Computed values

formula & symmetry & case & theory & remark & result \\
\hline
monoclinic IrLa₃Pt₂ & C2/m, no. 12 & - & r2SCAN & - & mean density of states in a window of roughly ±0.4 eV centred on EF 0.586 states/eV per atom \\
tetragonal C₄Nb₄Ti & I4/m, no. 87 & neutral titanium vacancy defect (Vac_Ti), 36-atom cell & r2SCAN & - & mean density of states in a window of roughly ±0.4 eV centred on EF 0.320 states/eV per atom \\
rhombohedral Au₄MgYZn₂ & R-3m, no. 166 & substitutional lutetium on the yttrium site (Lu_Y), 1 in 4 & SCAN+rVV10 & - & mean density of states in a window of roughly ±0.4 eV centred on EF 0.339 states/eV per atom \\
orthorhombic Pd₃TiV₅ & Fmm2, no. 42 & - & HSEsol & - & mean density of states in a window of roughly ±0.4 eV centred on EF 0.920 states/eV per atom \\
tetragonal Pt₂Sn & I4/mmm, no. 139 & - & HSE06 & - & mean density of states in a window of roughly ±0.4 eV centred on EF 0.290 states/eV per atom \\
hexagonal LaNi₆Si₄ & P-6m2, no. 187 & neutral silicon vacancy defect (Vac_Si) (9-fold site), 33-atom cell & r2SCAN & - & mean density of states in a window of roughly ±0.4 eV centred on EF 0.545 states/eV per atom \\
monoclinic CuS₂Se₃Y₆ & C2/m, no. 12 & substitutional carbon on the sulfur site (C_S), 1 in 8 & r2SCAN & - & mean density of states in a window of roughly ±0.4 eV centred on EF 0.401 states/eV per atom \\
monoclinic hafnium disilicide & C2/c, no. 15 & substitutional indium on the silicon site (In_Si) (next to 4 Hf and 4 Si), 1 in 20 & BEEF-vdW & - & mean density of states in a window of roughly ±0.4 eV centred on EF 0.240 states/eV per atom \\
Ge2SbPTe6 & Pm & - & r2SCAN+rVV10 & - & mean density of states in a window of roughly ±0.4 eV centred on EF 0.435 states/eV per atom; alloy formation enthalpy from the P21/m parent compounds GeSbTe₃ and GePTe₃ 13.58 meV/atom \\
tetragonal AlHfRh₄Zn₂ & P4/mmm, no. 123 & substitutional germanium on the aluminum site (Ge_Al), 1 in 4 & PBEsol & - & mean density of states in a window of roughly ±0.4 eV centred on EF 0.218 states/eV per atom \\
monoclinic NbO₄Ti & Cm, no. 8 & - & vdW-DF3-opt2 & doubtful: the result may have an error that comes from the set-up or the analysis & mean density of states in a window of roughly ±0.4 eV centred on EF 0.502 states/eV per atom \\
orthorhombic BaCd₂ & Imma, no. 74 & substitutional strontium on the barium site (Sr_Ba), 1 in 8 & vdW-DF-cx & - & mean density of states in a window of roughly ±0.4 eV centred on EF 0.752 states/eV per atom \\
cubic AlPt₃ & - & substitutional silicon on the aluminum site (Si_Al), 1 in 8 & PBEsol & - & mean density of states in a window of roughly ±0.4 eV centred on EF 0.550 states/eV per atom \\
monoclinic AsIn₄N₃ & Cm, no. 8 & substitutional silicon on the indium site (Si_In) (next to 4 N), 1 in 16 & rev-vdW-DF2 & - & mean density of states in a window of roughly ±0.4 eV centred on EF 0.137 states/eV per atom \\
cubic ordered Cr₃Sn₀.₂₅Si₀.₇₅ & Fm-3, no. 202 & - & r2SCAN+rVV10 & - & mean density of states in a window of roughly ±0.4 eV centred on EF 0.653 states/eV per atom; alloy formation enthalpy from the Pm-3n parent compounds Cr₃Si and Cr₃Sn 10.46 meV/atom \\
cubic CuGa₅O₈ & F-43m, no. 216 & - & r2SCAN & - & mean density of states in a window of roughly ±0.4 eV centred on EF 0.460 states/eV per atom; spin polarization around the Fermi energy -14.81 %; largest single-site spin moment (m_max) 0.080 μ_B \\
Au3Ag5In4 & P3m1 & neutral In vacancy (site 3 of 4), 48-atom cell & vdW-DF3-opt1 & - & mean density of states in a window of roughly ±0.4 eV centred on EF 0.305 states/eV per atom \\
Bi3Se3O & P63/m & neutral Bi-on-Se antisite, 28-atom cell & PBEsol & doubtful & mean density of states in a window of roughly ±0.4 eV centred on EF 0.286 states/eV per atom \\
orthorhombic ordered Ti₄Al₂.₅Ga₀.₅ & Immm, no. 71 & - & r2SCAN & - & mean density of states in a window of roughly ±0.4 eV centred on EF 0.597 states/eV per atom; alloy formation enthalpy from the P6/mmm parent compounds Ti₄Al₃ and Ti₄Ga₃ -5.140 meV/atom \\
triclinic BiHf₂SbTi₄ & P-1, no. 2 & - & vdW-DF & - & mean density of states in a window of roughly ±0.4 eV centred on EF 0.806 states/eV per atom \\
monoclinic Bi₃SbY₄ & P2/c, no. 13 & - & LDA & doubtful & mean density of states in a window of roughly ±0.4 eV centred on EF 0.160 states/eV per atom \\
cubic BaInO₃ & Pm-3m, no. 221 & - & PBEsol & - & mean density of states in a window of roughly ±0.4 eV centred on EF 0.881 states/eV per atom \\
cubic AlMo₂Ti & F-43m, no. 216 & - & rev-vdW-DF2 & - & mean density of states in a window of roughly ±0.4 eV centred on EF 0.919 states/eV per atom \\
rhombohedral C₄Ta₃Ti₅ & R3m, no. 160 & substitutional scandium on the titanium site (Sc_Ti) (site 1 of 3), 1 in 20 & r2SCAN-L & - & mean density of states in a window of roughly ±0.4 eV centred on EF 0.627 states/eV per atom \\